Formula	Symmetry	Case	Theory	Remark	Result
SiC	P63mc	4H polytype, in tension along [10-11], other stresses relaxed	RPBE	the same calculation in r2SCAN missed its lab check	theoretical tensile strength, taken at the first true-stress peak 47.9 GPa
Ru	P63/mmc	in tension along [10-11], other stresses relaxed	PBEsol	the same calculation in r2SCAN missed its lab check	theoretical tensile strength, taken at the first true-stress peak 30.7 GPa
HfO2	P21/c	baddeleyite structure, axes a < b < c, β = 100°, in tension along [010], other stresses relaxed	RPBE	the same calculation in r2SCAN missed its lab check	theoretical tensile strength, taken at the first true-stress peak 16.6 GPa
C	P63/mmc	graphitic structure, in tension along [0001], other stresses relaxed	r²SCAN+rVV10	this method missed its lab check	theoretical tensile strength, taken at the first true-stress peak 2.33 GPa; ideal strength normalized by Young's modulus 0.056
AlN	P63mc	ordered alloy with Y on 1 of 2 Al sites, wurtzite structure, neutral AlYN2 cell of symmetry P3m1, Y fills whole (0001) planes, in tension along [0001], other stresses relaxed	PBEsol	not checked against measurements; earlier instabilities weren't tested	theoretical tensile strength, taken at the first true-stress peak 25.6 GPa; critical engineering strain ε_c at peak tensile stress 18.9 %; change in ideal tensile strength relative to the pure host -37.7 %
the Σ3 (111)[1-10] symmetric tilt grain boundary in bcc W	-	pulled along its normal at 0 K with the lateral lattice held, 30-site bicrystal 4.5 Å across at its narrowest with boundaries 14 Å apart, 520 eV cutoff	r²SCAN	not checked against measurements; usually a few % past an instability	ideal tensile strength (ITS, max. normal stress) 46.6 GPa
InP	F-43m	in tension along [100], other stresses relaxed	r²SCAN	this method missed its lab check	theoretical tensile strength, taken at the first true-stress peak 20.6 GPa; ideal strength normalized by Young's modulus 0.342
Si	Fd-3m	ordered alloy formed by replacing 1 out of every 16 Si atoms with Ge, neutral Si15Ge cell of symmetry F-43m, in tension along [111], other stresses relaxed	PBEsol	not checked against measurements; earlier instabilities weren't tested	theoretical tensile strength, taken at the first true-stress peak 19.8 GPa; critical engineering strain ε_c at peak tensile stress 17.5 %; change in ideal tensile strength relative to the pure host -2.0 %
InAs	F-43m	in tension along [100], other stresses relaxed	RPBE	the same calculation in r2SCAN missed its lab check	theoretical tensile strength, taken at the first true-stress peak 11.7 GPa
Ge	Fd-3m	ordered alloy formed by replacing 1 out of every 8 Ge atoms with Si, neutral Ge7Si cell of symmetry P-43m, in tension along [111], other stresses relaxed	PBEsol	not checked against measurements; earlier instabilities weren't tested	theoretical tensile strength, taken at the first true-stress peak 14.4 GPa; critical engineering strain ε_c at peak tensile stress 17.5 %; change in ideal tensile strength relative to the pure host 5.9 %
GaAs	F-43m	in tension along [100], other stresses relaxed	r²SCAN	this method missed its lab check	theoretical tensile strength, taken at the first true-stress peak 21.0 GPa; ideal strength normalized by Young's modulus 0.243
TaN	P-6m2	WC-type structure, under a constant hydrostatic pressure of 4 GPa, in tension along [2-1-10], other stresses relaxed, stress and strain counted from the hydrostatic state	RPBE	not checked against measurements	theoretical tensile strength, taken at the first true-stress peak 61.3 GPa; critical engineering strain ε_c at peak tensile stress 25 %
Σ3 (111)[1-10] symmetric tilt grain boundary in bcc Mo	-	pulled along its normal at 0 K with the lateral lattice held, 30-site bicrystal 4.5 Å across at its narrowest with boundaries 14 Å apart, 450 eV cutoff	PBEsol	not checked against measurements; usually a few % past an instability	ideal tensile strength (ITS, max. normal stress) 39.5 GPa
TiN	Fm-3m	under a constant hydrostatic pressure of 4 GPa, in tension along [100], other stresses relaxed, stress and strain counted from the hydrostatic state	RPBE	not checked against measurements; in r2SCAN an instability sets in before the peak	theoretical tensile strength, taken at the first true-stress peak 31.4 GPa; critical engineering strain ε_c at peak tensile stress 15 %
Zr substituting for Al at the Σ9 (221)[1-10] symmetric tilt grain boundary in CsCl-type NiAl	-	one Zr atom per 0.25 nm² of boundary, pulled along its normal at 0 K with the lateral lattice held, 56-site bicrystal 4.0 Å across at its narrowest with boundaries 14 Å apart	PBEsol	not checked against measurements; a lower structure of the boundary may exist; usually a few % past an instability	ideal tensile strength (ITS, max. normal stress) 22.0 GPa
Σ = 5 (210) symmetric tilt boundary about [001] in fcc copper decorated with substitutional germanium	-	one Ge atom per 0.14 nm² of boundary, pulled along its normal at 0 K with the lateral lattice held, 30-site bicrystal 3.6 Å across at its narrowest with boundaries 12 Å apart	RPBE	not checked against measurements; usually a few % past an instability	ideal tensile strength (ITS, max. normal stress) 10.8 GPa
GaN	P63mc	wurtzite structure, under a constant hydrostatic tension of 2 GPa, in tension along [2-1-10], other stresses relaxed, stress and strain counted from the hydrostatic state	RPBE	not checked against measurements	theoretical tensile strength, taken at the first true-stress peak 31.1 GPa; critical engineering strain ε_c at peak tensile stress 25 %
LiTaO3	R3c	LiNbO3-type structure, in tension along [2-1-13], other stresses relaxed	r²SCAN	this method missed its lab check	theoretical tensile strength, taken at the first true-stress peak 13.7 GPa; ideal strength normalized by Young's modulus 0.056
TiSi2	Fddd	C54 structure, axes b < a < c, in tension along [011], other stresses relaxed	RPBE	the same calculation in r2SCAN missed its lab check; in r2SCAN an instability sets in before the peak	theoretical tensile strength, taken at the first true-stress peak 24.9 GPa
perfect crystal of fcc Ir	-	pulled normal to (113) at 0 K with the lateral lattice held and no shear, in its smallest cell, which allows no slip	RPBE	not checked against measurements	ideal tensile strength (ITS, max. normal stress) 45.3 GPa
Hg substituting for Al at the Σ7 (321)[-111] symmetric tilt grain boundary in fcc Al	-	one Hg atom per 0.30 nm² of boundary, pulled along its normal at 0 K with the lateral lattice held, 52-site bicrystal 4.9 Å across at its narrowest with boundaries 14 Å apart	r²SCAN	not checked against measurements; a rearranged structure's, as its atoms slid first; usually a few % past an instability	ideal tensile strength (ITS, max. normal stress) 7.3 GPa
PtAl2	Fm-3m	fluorite-type structure, in tension along [100], other stresses relaxed	PBEsol	the same calculation in r2SCAN missed its lab check; in r2SCAN an instability sets in before the peak	theoretical tensile strength, taken at the first true-stress peak 38.2 GPa
NiSi	Pnma	MnP-type structure, axes b < a < c, in tension along [101], other stresses relaxed	PBEsol	the same calculation in r2SCAN missed its lab check; not well converged with the k-mesh, so an early peak may not be real; the crystal gives way abruptly	theoretical tensile strength, taken at the first true-stress peak 5.52 GPa
SiO2	P3121	α-quartz structure, in tension along [2-1-10], other stresses relaxed	RPBE	the same calculation in r2SCAN missed its lab check; in r2SCAN an instability sets in before the peak; the crystal gives way abruptly	theoretical tensile strength, taken at the first true-stress peak 40.1 GPa